DFT results

| compound | space group | system | method | remark | result |
|---|---|---|---|---|---|
| sanmartinite (ZnWO4) | - | ε_biax = +0.5% in the (001) plane | GGA-PBEsol | - | orientationally averaged effective hole mass (harmonic average) 2.071 mₑ |
| Tl2ClI | Amm2 | -1.5% uniaxial strain along [100] | GGA-PBEsol | - | orientationally averaged effective hole mass (harmonic average) 0.333 mₑ; strain energy Es 0.290 meV per atom; uniaxial stress (tension positive) -0.181 GPa |
| MoSSe | No. 8 | ε_biax = +1% in the (100) plane | PBE+D3(BJ) | - | orientationally averaged effective hole mass (harmonic average) 0.781 mₑ; strain energy Es 2.608 meV per atom; average in-plane stress (σxx + σyy)/2 (tensile > 0) 2.401 GPa |
| In3Se2S | - | sheet | r²SCAN | doubtful | orientationally averaged effective hole mass (harmonic average) 3.638 mₑ |
| BaPbSn2O6 | No. 123 | - | LDA | doubtful | orientationally averaged effective hole mass (harmonic average) 1.380 mₑ |
| ScBi2FeO6 | R3 | +3% biaxial strain in the (0001) plane, other dimensions held | GGA-PBEsol | - | orientationally averaged effective hole mass (harmonic average) 3.020 mₑ; maximum site-projected spin moment 3.939 μ_B; strain energy Es 21.23 meV per atom; average in-plane stress (σxx + σyy)/2 (tensile > 0) 8.396 GPa |
| Ba2SrTi3O9 | Cmmm | at 12 GPa | PBE+U | doubtful | orientationally averaged effective hole mass (harmonic average) 1.068 mₑ |
| GeSiO4 | C2 | -0.8% biaxial strain in the (001) plane | LDA | doubtful | orientationally averaged effective hole mass (harmonic average) 3.617 mₑ |